the reaction CH3NCH2* → CH3NCH* + H* on Si/Ti-terminated Ti5Si3(0001) | harmonic transition-state theory on r2SCAN+rVV10//rev-vdW-DF2 (remark: the same calculation in rev-vdW-DF2 missed its lab check on barriers; run without spin, with rev-vdW-DF2's change with spin added; the program warned about an electronic state) | 200 °C forward rate constant, log10(k/s⁻¹): 9.2 | 300 °C forward rate constant, log10(k/s⁻¹): 9.9 | 400 °C forward rate constant, log10(k/s⁻¹): 10.4 | log10 of the site-normalized backward rate constant in s⁻¹ at unit coverages, 300 °C: -5.0 | base-10 logarithm of the reactive sticking coefficient at 300 °C: 0.0